{"compound": "aminated monoclinic HfO2(001), with 3.8 bridging NH2 and 3.8 bridging OH per nm²", "system": "reaction N-H* + ZnEt2 → N-ZnEt* + C2H6 (first ligand exchange), 1.06 nm² cell", "method": "HSE06-D3(BJ)//r2SCAN+rVV10", "remark": "not checked against measurements", "E(pre-reaction complex) − E(surface) − E(gas-phase reactant) [eV]": -1.18, "energy of reaction ΔEr (reactants and products both separated) [eV]": -1.08, "reaction energy at the best site found, after byproduct desorption and relative to the separated reactants [eV]": -1.23, "energy change on going from infinitely separated reactants to surface-bound products, before any desorb [eV]": -1.26, "desorption energy E_des of the gaseous product [eV]": 0.18}
{"compound": "the product complex of the gas-phase ligand exchange Al(CH3CH(CH3)O)(CH3)2 + SiCl(CH3)3 → Al(CH3)2Cl + Si(CH3)3(OCH(CH3)2)", "system": "singlet", "method": "PW6B95-D3(BJ)//ωB97X-D3(BJ)", "remark": "not checked against measurements", "H − H(separated reactants) at 298 K [kJ/mol]": -118.4}
{"compound": "zinc-blende ZnS", "space_group": "F-43m", "system": "Ni_Zn defect", "method": "r²SCAN", "Q_Bader(Ni), q = +1 [e]": 0.89, "Q_Bader(Ni), q = 0 [e]": 0.86, "Q_Bader(Ni), q = -1 [e]": 0.56}
{"compound": "gas-phase dissociative ionization e⁻ + Te(NEtMe)2 → Te(NEtMe) + NEtMe⁺ (rearranged) + 2 e⁻", "method": "ωB97M-V//ωB97X-D3(BJ)", "remark": "not checked against measurements", "thermochemical threshold at 0 K [eV]": 6.89}
{"compound": "bare InAs(110)", "system": "O atom (in OH; bonded to H, and to In of the surface) of the adsorbed product of the step H2O → OH* + H* (H2O dissociates at a bond to H), coverage 0.64 per nm²", "method": "r2SCAN+rVV10", "remark": "the product may have lower forms", "r(O-H) [Å]": 0.96, "adsorbate–substrate bond distance d(O–In) [Å]": 2.01, "height along the surface normal, measured from the adsorbate-free slab's topmost heavy atom [Å]": 1.4}
{"compound": "wurtzite GaN", "space_group": "P63mc", "system": "Fe_Ga–Zn_Ga center, charge -1, spin 5/2, about Cs symmetry, nucleus: Ga with 4 N at 1.94 to 1.95 Å, 3.19 Å from the atom with the most spin, mean of 2 alike, the higher in isotropic coupling's size of 2 such", "method": "HSE", "⁶⁹Ga nuclear quadrupole coupling eQV_zz/h [MHz]": 1.43, "asymmetry parameter η": 0.27, "Voronoi atomic spin population ρ [electrons]": 0.008, "s-orbital spin population in the atom's PAW sphere [electrons]": 0.002, "p-projected spin magnetization within the atom's PAW sphere [electrons]": 0.004, "d-projected spin magnetization within the atom's PAW sphere [electrons]": 0.003}
{"compound": "amorphous Ga-Zn oxide (Ga:Zn = 5:1)", "system": "O atom (bonded to 1 Ga and 2 Zn; 3.07 Å from the defect) at interstitial H (charge +1; as a hydroxyl; nearest metals Ga at 2.3 Å, Zn at 2.3 Å, Ga at 2.6 Å, Ga at 2.7 Å and Ga at 2.8 Å)", "method": "LAK on r2SCAN geometries", "remark": "such values missed their lab check; a learned potential made the glass; includes a lasting rearrangement of the glass", "oxygen-17 quadrupolar coupling C_Q [MHz]": 5.13}
{"compound": "V_O close to the interface of SiO2 with unstrained Si0.5Ge0.5(001)", "system": "0.1 Å into the Si0.5Ge0.5 from interface 1, total charge 0, reaction: Si-Si + H2 → Si-H + H-Si", "method": "r²SCAN", "remark": "one path at one site in one model; not checked against measurements", "ΔETS vs. neutral site + H2(g) [eV]": 2.20, "final-state energy on the reaction path, measured from the unreacted neutral site and isolated H2 [eV]": 0.47}
{"compound": "rutile GeO2, clean (110) surface", "system": "ordered monolayer of the thiol C8H18S (R-SH → RS* + H*, R = octyl, H* on a surface anion), 3.74 molecules per nm², 2 per cell", "method": "rev-vdW-DF2", "remark": "this kind of calculation missed its lab check; sensitive to the slab's thickness; such changes were mostly too negative", "Φ_coated − Φ_uncoated (step in E_vac at zero band bending) [eV]": -1.83}
{"compound": "ordered AlSb0.75As0.25", "space_group": "P-43m", "system": "Bi substitutional on Al, chemically ordered alloy", "method": "HSE", "minimum stable charge state [e]": 0.00}
{"compound": "hydrogen-terminated silicon (110) surface (one H per topmost atom) after uptake of 0.8 HCl per square nanometer", "system": "recoil ejection of H from the surface, kick along the outward normal to the H atom, which has 1 H-Si bond to the surface and is outermost, 1.25 nm² cell at 0 K", "method": "r²SCAN", "remark": "this method missed its lab check on differences between elements' cohesive energies", "unrelaxed binding energy of H (cost of removal as a neutral atom, all atoms fixed) [eV]": 3.64}
{"compound": "amorphous gallium zinc oxide with an atomic Ga:Zn ratio of 1:5", "system": "O atom (bonded to 4 Zn at 1.94 to 1.96 Å), defect-free, quenched sample 6", "method": "HSE06 on r2SCAN geometries", "remark": "such values missed their lab check; a learned potential made the glass", "oxygen-17 quadrupolar coupling C_Q [MHz]": -1.73}
{"compound": "amorphous In-Ga-Zn oxide (In:Ga:Zn = 5:1:3)", "system": "In atom (bonded to 6 O at 2.11 to 2.51 Å), defect-free, quenched sample 6", "method": "r²SCAN", "remark": "such values missed their lab check, which had only other elements; a learned potential made the glass; the sign means little, as η is near 1", "¹¹⁵In C_Q [MHz]": -198, "electric field gradient asymmetry parameter": 0.99}
{"compound": "cleavage of Si3H8* into SiH3SiH2SiH2* and H* on CoSi(100) with Co/Si termination and 1.9 preadsorbed EtCp per nm²", "system": "1.56 nm² cell", "method": "optB88-vdW//rev-vdW-DF2", "remark": "the same calculation in rev-vdW-DF2 missed its lab check on clean surfaces' barriers; the barrier may be too low, as DFT didn't follow the whole path", "activation energy of the reverse reaction from the separately adsorbed products [eV]": 0.98, "transition-state energy relative to the gas-phase reactant [eV]": -2.16}
{"compound": "cubic Y2O3", "space_group": "Ia-3", "system": "Zr_Y defect, charge 0, spin 1/2, on the Y site with 6 O at a mean 2.28 Å, about C3 symmetry, nucleus: Zr with 6 O at 2.17 to 2.25 Å, part of the defect and with the most spin", "method": "r2SCAN on HSE06 geometries", "remark": "hardly checked against measurements for such a metal; the orbital term is left out, and may be large; the isotropic part lacks core polarization; in a test radical the isotropic part was over 25% off the all-electron value", "b(⁹¹Zr) (axial hf coupling, A∥ = a + 2b) [MHz]": -8.14}
{"compound": "Sr:ZrO2, monoclinic P21/c, with Sr on 3.12% of cation sites, compensating V_O on 1.56% and uncompensated V_O on 1.56% of O sites", "system": "stress-free, one quasi-random Zr31SrO62 cell", "method": "r2SCAN+rVV10", "remark": "not checked against measurements", "tr(ε^S)/3 (static, relative)": 20.0, "one third of the trace of the optical dielectric tensor": 5.07, "minimum principal value of the static relative permittivity tensor at fixed strain": 16.3, "middle eigenvalue of the static dielectric tensor at fixed strain": 21.1, "largest principal static dielectric constant at fixed strain": 22.5}
{"compound": "4H-SiC", "system": "P_C–P_Si center, 4H polytype, charge 0, Cs symmetry, local vibrational mode: the 2nd highest of 3, mostly of atoms other than the defect's P, in a phonon gap", "method": "r²SCAN", "mode KE fraction on one C at 1.82 Å from defect P (higher of 2 values)": 0.46, "kinetic energy fraction of the mode localized on the smaller contributor of the 2 C neighbors at 1.82 Å from the defect P": 0.10, "kinetic energy fraction of the mode localized on a Si neighbor at 2.54 Å from the defect P": 0.08, "kinetic energy fraction of the mode localized on a C neighbor at 1.81 Å from the defect P": 0.06, "kinetic energy distribution (KED) fraction for the P atom in the defect": 0.04}
{"compound": "gaseous AlMe3(NH3)", "system": "name: amminetrimethylaluminium", "method": "G0W0@ωB97X-D3(BJ)//ωB97X-D3(BJ)", "remark": "not checked against measurements", "vertical ionization energy from occupied level 8 (counted from the HOMO, degenerate levels as one) [eV]": 29.7}
{"compound": "MgO", "space_group": "Fm-3m", "system": "Sb on Mg's site, charge -1", "method": "GGA-PBEsol", "Sb self-force constant along the softest principal axis [eV/Å²]": 11.4, "on-site IFC of Sb (intermediate axis) [eV/Å²]": 16.3, "Sb self-force constant along the stiffest principal axis [eV/Å²]": 16.3}
{"compound": "TiSi2", "space_group": "Fddd", "system": "interstitial P, most stable site, P takes a site of Si and pushes that atom out, P next to 5 Ti and 9 Si, host Si displaced off the lattice sites", "method": "r²SCAN", "P LVM energy (lowest of 3 modes, fixed host) [meV]": 29, "P LVM energy (middle of 3 modes, fixed host) [meV]": 30, "highest P vibrational frequency ħω in the rigid-lattice approximation [meV]": 39}
{"compound": "amorphous mixed oxide of indium, gallium and zinc in the atomic proportions 1:3:2", "system": "O atom (bonded to 2 In and 1 Ga; 3.29 Å from the defect) at an O vacancy (charge +2; the missing O was bonded to 1 In, 2 Ga and 1 Zn; nearest metals In at 2.0 Å, Ga at 2.3 Å, Zn at 2.4 Å, Ga at 2.4 Å and In at 2.7 Å)", "method": "r²SCAN", "remark": "not checked against measurements; a learned potential made the glass; includes a lasting rearrangement of the glass; without the cell's charged background, about 0.2 eV higher per unit of positive charge; with the core hole its sign may differ", "initial-state O 1s core-level shift (CLS) from the mean O binding energy in the defect-free film [eV]": -0.10, "ΔEB(O 1s, initial state) with respect to the same site in the defect-free cell [eV]": 0.08}
{"compound": "cubic BN", "system": "C_N–H_i center, charge 0, Cs symmetry, local vibrational mode: the highest of 2, mainly a stretch of C-H", "method": "r²SCAN", "v = 0 → 1 transition wavenumber in this mode's one-dimensional anharmonic potential [cm^-1]": 3111, "anharmonic wavenumber of the first overtone [cm^-1]": 6104, "anharmonic fundamental ν01 after H → D isotopic substitution [cm^-1]": 2311, "hydrogen-to-deuterium ratio of anharmonic vibrational wavenumbers": 1.346, "relative anharmonic shift from the harmonic wavenumber [%]": -3.7}
{"compound": "amorphous In-Ga-Zn oxide (In:Ga:Zn = 1:3:6)", "system": "Ga atom (bonded to 4 O; 1.99 Å from the defect) at an O vacancy (charge +2; the missing O was bonded to 2 Ga and 1 Zn; nearest metals Ga at 1.6 Å, Ga at 2.0 Å, Zn at 2.4 Å, Ga at 3.3 Å and Zn at 3.3 Å)", "method": "LAK on r2SCAN geometries", "remark": "such values missed their lab check; a learned potential made the glass; includes a lasting rearrangement of the glass", "C_Q(⁷¹Ga) [MHz]": 18.9}
{"compound": "a free-standing (100) film of 6 cation layers cut from polar orthorhombic (Pca21) ZrO2", "system": "polar axis c, 1×2 cell, bare, doped with 1 Al for Zr and 1 F for O per 51 Å² cell, dopants in the outermost cation layer", "method": "one-shot HSE06 on r2SCAN+rVV10 orbitals and geometries", "remark": "the same calculation in r2SCAN+rVV10 missed its lab check; the doped film is only metastable; the doped film is only metastable with the dopants in the middle", "E_seg (referenced to the film center, negative if favorable) [eV per Al]": -1.531}
{"compound": "B-Nb2O5", "space_group": "C2/c", "system": "Pt_i defect", "method": "r²SCAN", "Q_Bader(Pt), q = +6 [e]": 1.93, "Q_Bader(Pt), q = +5 [e]": 1.81, "Q_Bader(Pt), q = +4 [e]": 1.62, "Q_Bader(Pt), q = +2 [e]": 0.93}
{"compound": "amorphous indium gallium oxide with an atomic In:Ga ratio of 1:2", "system": "Ga atom (neighbours O at 1.89, 1.90, 1.96 and 2.02 Å; H at 1.69 Å; nearest metal In at 3.09 Å; 1.69 Å from the defect) at interstitial H (charge -1; as H on metal; nearest metals Ga at 1.7 Å, In at 1.9 Å, Ga at 3.1 Å, Ga at 3.2 Å and In at 3.2 Å)", "method": "r²SCAN", "remark": "not checked against measurements; a learned potential made the glass; usually not the lowest form at this charge; includes a lasting rearrangement of the glass; without the cell's charged background, about 0.2 eV higher per unit of positive charge; with the core hole its sign may differ", "initial-state Ga 1s core-level shift (CLS) from the mean Ga binding energy in the defect-free film [eV]": 0.34, "ΔEB(Ga 1s, initial state) with respect to the same site in the defect-free cell [eV]": 0.03}
{"compound": "Ge(110) surface with each topmost Ge atom bonded to one H atom", "system": "etch step (*Ge)(*GeH)GeF2 + HCl(g) → (*GeH)GeClF2 + *GeH (HCl breaking the Ge-Ge back bond; once the site has reacted with 1 HF), 1.36 nm² cell", "method": "HSE06-D3(BJ)//r2SCAN+rVV10", "remark": "r2SCAN+rVV10 missed its lab check on barriers", "E_act (adsorbed reactants → TS) [eV]": 1.85, "barrier height relative to the separated reactants [eV]": 1.55, "energy barrier for the reverse reaction [eV]": 2.21}
{"compound": "reaction 5 MoCl5(g) + 34/3 SiH3CH3(g) → Mo5Si3(s) + 25/3 SiCl3CH3(g) + 31/2 H2(g) + 3 CH4(g)", "method": "CCSD(T) with measured sublimation enthalpies and rev-vdW-DF2's formation energy of the solid", "ΔrH(298 K) [eV]": -31.36}
{"compound": "interfacial Si dangling bond (C₃ back-bonds) at nitrided SiO2 on polar 4H-SiC", "system": "0.7 Å into the 4H-SiC from interface 1, the Si face, (0001), of 4H-SiC against nitrided SiO2, total charge 0, reaction: Si-F + H2O → Si-OH + HF", "method": "r2SCAN+rVV10", "remark": "one path at one site in one model; an end point may not be fully relaxed; the path dips below its start; not checked against measurements", "EIS − [E(neutral passivated site) + E(H2O, gas)] [eV]": 0.04}
{"compound": "interstitial Sn in a-SiCN:H with 21 at.% H", "system": "charge +4, Fermi level at mid-gap, mean over cells' lowest sites", "method": "r²SCAN", "remark": "not checked against measurements; the glass is a bond-switching model; charge or spin leaves the guest in some cells; the guest binds to a flaw of the glass in some cells", "incorporation energy with respect to bulk Sn [eV]": 5.41, "E_sol vs. isolated Sn atom [eV]": 2.28}
{"compound": "H elimination from the cod ligand, Cu(hfac)(cod)* → Cu(cyclo[CCH2CH2CHCHCH2CH2CH])(hfac)* + H*, on Al-terminated θ-CuAl2(001) at a CH3 precoverage of 3.8 nm⁻²", "system": "1.83 nm² cell, cod: 1,5-cyclooctadiene, hfac: hexafluoroacetylacetonate", "method": "harmonic transition-state theory on rev-vdW-DF2", "remark": "this method missed its lab check on clean surfaces' barriers; the surface itself rearranges; a bond is so stretched that an adsorbate may be little more than its pieces; an adsorbed state may be short-lived; it may split as it lands; the search may have missed a lower arrangement of the layer; the barrier may be too low, as DFT didn't follow the whole path; may be too fast, as any rise to the separated fragments isn't counted", "log10(kf/s⁻¹) at 200 °C": -0.1, "log10(kf/s⁻¹) at 300 °C": 2.1, "log10(kf/s⁻¹) at 400 °C": 3.6}
{"compound": "silanol-bearing α-cristobalite SiO2(101) (4.9 single SiOH/nm²)", "system": "one impact of a neutral 25 eV Ar atom, incident along the normal, aimed at a point 0.1 Å from the highest Si atom, on a line that passes 0.87 Å from O at the top and 1.68 Å from H 0.1 Å above the top, slab at 0 K, at the moment of the greatest force on the projectile", "method": "r2SCAN molecular dynamics", "remark": "one trajectory, not a mean", "force acting on the projectile [eV/Å]": 20.4, "separation between the projectile and its nearest O neighbour [Å]": 1.72, "projectile depth d below the host's uppermost atom (d < 0 above it) [Å]": -1.18}